Simulation summary

* gas-phase dissociative ionization e⁻ + Nb(OEt)5 → Nb(OEt)4⁺ + OEt + 2 e⁻: r²SCAN-D4//ωB97X-D3(BJ) (remark: not checked against measurements; a structure keeps a stray imaginary mode) thermodynamic threshold energy at 0 K 8.51 eV